Simulation summary

| crystal | case | method | remark | result |
|---|---|---|---|---|
| a Si vacancy near the interface of SiO2 on Si(111) | 8.0 Å into the Si from interface 1, at a site bonded to 4 Si | DFT-HSE06 | one site in one model; this method missed its lab check | (0/-2) charge transition level above the Si VBM 0.85 eV; trap level depth E<sub>c</sub> − E<sub>t</sub> for the 0/-2 transition, relative to E<sub>c</sub> of silicon 0.28 eV; ε(0/-2) − E<sub>VBM</sub>, a-SiO<sub>2</sub> 4.35 eV; (0/-2) charge transition level below the CBM of amorphous SiO<sub>2</sub> 3.12 eV |
| O vacancy near the interface of HfO2/SiO2 on Si(001) (model 2) | 0.3 Å into the amorphous HfO2 from interface 3, the second interface of SiO2 with HfO2, at a site bonded to 3 Hf | HISS | one site in one model; one charge is only metastable; the defect moves or rebonds away from this site; not converged with the cell's size; a lower structure may be missing; the same calculation in HSE06 missed its lab check | (+2/+1) charge transition level above the Si VBM 3.34 eV |
| N vacancy with added O near the Si<sub>3</sub>N<sub>4</sub>/Si(001) interface | 2.1 Å into the amorphous Si3N4 from interface 1 | HISS | one site in one model; one charge is only metastable; the same calculation in HSE06 missed its lab check | (+1/0) charge transition level above the Si VBM 1.78 eV |